crystal & case & method & r$_{min}$(Br–In), charge state q = +1 [Å] & off-centre displacement of the Br atom at charge +1 [Å] \\
\hline
cubic indium(III) oxide & $\mathrm{Br_{O}}$ defect & DD-RSH-CAM & 2.46 & 0.38 \\